Crystal & Symmetry & Case & Method & Remark & Result & experiment \\
\hline
ZrSnS$_2$Te$_2$ & Pm & two-dimensional (2D) nanosheet, thickness of 5 layers & r2SCAN+D3(BJ) & - & DOS within ~0.2 eV of E$_F$ 0.248 states/eV per atom & - \\
WCr3 & - & (110) film, about 8 Å thick, with Fe for the outermost Cr & DFT (PBEsol) & - & DOS within ~0.2 eV of E$_F$ 1.069 states/eV per atom; spin polarization ratio near the Fermi energy 1.05 %; highest spin moment of any atom 2.695 Bohr magnetons & - \\
Ca-Nb-Ir-Al compound CaNbIr$_2$Al & I-4m2 & (100) surface plane, t$_{film}$ = 8.3 Å & SevenNet-0 (machine-learned potential) & - & γ$_{surf}$ 1.3 J/m^2 & - \\
Ga$_3$B$_2$P$_3$Sb$_2$ & R3m & substitutional Al impurity at the Ga site (next to 3 P), with 16.7% aluminum & MS-B86bl & - & DOS within ~0.4 eV of E$_F$ 0.124 states/eV per atom & - \\
LaIrRhSb2 & P4/nmm & - & optB88-vdW & - & DOS within ~0.4 eV of E$_F$ 0.626 states/eV per atom & - \\
Fe-Al compound FeAl$_2$ & Fd-3m & neutral Al vacancy (12-fold site), simulation box of 24 atoms & DFT (PBEsol) & - & DOS within ~0.4 eV of E$_F$ 0.723 states/eV per atom & - \\
titanium tungsten oxide TiWO$_3$ & C2/m & (100) surface plane, t$_{film}$ = 10.4 Å & HSE06 hybrid DFT & - & DOS within ~0.2 eV of E$_F$ 0.258 states/eV per atom & - \\
lead mercury telluride Pb$_5$HgTe$_6$ & C2/m & neutral Te vacancy (site 2 of 2), 36-site supercell, all Δμ = 0 relative to the elemental phases & optB86b-vdW & doubtful: it includes the strain energy of another functional's geometry & formation energy E$_f$ 1.5 eV & - \\
silver tricyanomethanide (AgC$_4$N$_3$) & Cm & - & r2SCANh & - & computed maximum gap around the Fermi energy 4.456 eV; computed HOMO-LUMO energy gap ΔE$_{HL}$ 4.456 eV & - \\
TlTe & C2/c & Bi substituting for Tl, 1 in 16 & r2SCAN meta-GGA & - & lattice parameter a 14.63 angstrom; lattice parameter b 13.16 angstrom; lattice parameter c 6.321 angstrom; average nearest-neighbor distance at the 10-coordinate dopant site 3.554 angstrom; relative change in volume per atom 1.707 % & - \\
AuNi4Tm & F-43m, cubic & Cd_Au, 1 in 4 & DFT (PBEsol) & doubtful: the cells may be in different spin or electronic states, so their differences needn't come from the stated change & DOS within ~0.4 eV of E$_F$ 2.006 states/eV per atom; spin polarization ratio near the Fermi energy -57.19 %; net spin magnetic moment per cell 10.02 Bohr magnetons; highest spin moment of any atom 1.575 Bohr magnetons & - \\
Ir-Co compound Ir$_2$Co$_5$ & R-3m & substitutional Rh impurity at the Co site (site 2 of 3), with 5% rhodium & MS-PBEl & - & DOS within ~0.4 eV of E$_F$ 0.957 states/eV per atom; spin polarization ratio near the Fermi energy -41.42 %; net spin magnetic moment per cell 40.19 Bohr magnetons; highest spin moment of any atom 1.959 Bohr magnetons & - \\
FeSeS & P2$_1$/c & (010) surface plane, t$_{film}$ = 13.8 Å & r2SCAN meta-GGA & - & computed band gap 0.4 eV & - \\
Mg-Pt-Sn compound Mg$_2$PtSn & P6$_3$/mmc & (0001) surface plane, t$_{film}$ = 12.6 Å & rMS-RPBEl & doubtful & DOS within ~0.2 eV of E$_F$ 0.306 states/eV per atom & - \\
Zr-Nb-Mn compound ZrNbMn$_2$ & Fm-3m & - & DFT (PBEsol) & - & V/N 15 A^3/atom & - \\
AgAlS2 & Pna21 & (010) surface, 7.9 Å film & GW (G₀W₀@PBE) & - & computed band gap 3.9 eV & bulk AgAlS2 (chalcopyrite, I-42d): band gap = 3.13 eV \\
Pd-Al compound Pd$_6$Al$_5$ & C2/m & substitutional Cd impurity at the Pd site (13-fold site), 1 of 18 replaced & r2SCAN-L & doubtful: it includes the strain energy of another functional's geometry & substitution energy 1.0 eV & - \\
Mg-Ga compound Mg$_3$Ga & Pm-3m & (111) surface plane, t$_{film}$ = 7.5 Å & r2SCAN meta-GGA & - & DOS within ~0.2 eV of E$_F$ 0.345 states/eV per atom & - \\
Ti-Co-Ni-Al compound TiCoNiAl$_5$ & I4mm & - & rVV10 & doubtful: it includes the strain energy of another functional's geometry & ΔH$_{mix}$ relative to TiNi$_2$Al$_5$ (I4/mmm) and TiCo$_2$Al$_5$ (I4/mmm) 0.12 meV/atom & - \\
Ti$_2$SiMoC$_4$ & P3m1 & substitutional Sb impurity at the Si site (site 1 of 2), 1 of 6 replaced & vdW-DF2 & - & DOS within ~0.4 eV of E$_F$ 0.417 states/eV per atom & - \\
SrCrF4 & I4/mcm & neutral Cr-on-Sr antisite, 24-atom cell & HSE06 hybrid DFT & - & mean radial shift ⟨Δr⟩ of the defect's first neighbours (negative if inward) -0.094 angstrom; largest host-atom relaxation distance 0.434 angstrom & - \\
Ta8Pt & Fmmm & (001) surface, 13.6 Å film & r2SCAN meta-GGA & - & mean distance to the closest neighbouring atom 2.768 angstrom; height difference between the highest and lowest nuclei in the film 11.36 angstrom; minimum nearest-neighbour distance 2.748 angstrom & - \\
La-Lu-Co-Sn compound LaLu$_3$Co$_2$Sn$_5$ & Cm & - & PET-OMat-S (machine-learned potential) & - & compression modulus 72 GPa & - \\
ordered Hg$_{0.375}$Zn$_{0.625}$S & Pm & neutral S vacancy (site 7 of 8), 32-site supercell, all Δμ = 0 relative to the elemental phases & HSE06 hybrid DFT & doubtful: it includes the strain energy of another functional's geometry & formation energy E$_f$ 2.2 eV & - \\
bismuth selenobromide (BiSeBr) & - & neutral Se vacancy in a sheet, simulation box of 36 atoms & sX-LDA & doubtful & E$_{vac}$ − E$_{VBM}$ 5.9 eV & - \\
Sc-Fe-Ga-Sn compound Sc$_3$FeGa$_3$Sn$_2$ & P-62m & neutral Ga-on-Sc antisite defect, 27-site supercell, all Δμ = 0 relative to the elemental phases & r2SCAN+rVV10 & - & formation energy E$_f$ 2.4 eV & - \\
Mn-Co-Ni-Al compound MnCo$_3$Ni$_4$Al$_8$ & I4/mmm & - & rVV10 & - & magnetic moment per atom 0.0 μB per atom & - \\
wurtzite indium antimonide & - & substitutional Pd impurity at the In site, with 25% palladium & vdW-DF2 & - & computed HOMO-LUMO energy gap ΔE$_{HL}$ 0.000 eV & - \\
SrFeO$_2$Cl & C2/m & - & HSE06 hybrid DFT & not the ground state & computed maximum gap around the Fermi energy 2.784 eV; computed HOMO-LUMO energy gap ΔE$_{HL}$ 2.784 eV; highest spin moment of any atom 4.037 Bohr magnetons & - \\
K2NiF4-type Ba$_2$ZrO$_4$ & - & substitutional Sn impurity at the Zr site, 1 of 5 replaced & r2SCAN meta-GGA & - & substitution energy 5.4 eV & - \\
Ta-W-Mo compound Ta$_3$WMo$_8$ & P1 & substitutional vanadium impurity at the Mo site (site 1 of 8), 1 of 16 replaced & r2SCAN meta-GGA & - & lattice parameter a 5.283 angstrom; lattice parameter b 6.364 angstrom; lattice parameter c 6.919 angstrom; average nearest-neighbor distance at the 8-coordinate dopant site 2.744 angstrom; relative change in volume per atom -0.583 % & - \\
Ba3In2As2P2 & Cm & - & r2SCAN meta-GGA & - & ρ$_{calc}$ 5.077 g cm⁻³; mean distance to the closest neighbouring atom 2.796 angstrom; lattice parameter a 14.94 angstrom; lattice parameter b 4.432 angstrom; lattice parameter c 10.20 angstrom; conventional-cell β 124.2 ° & - \\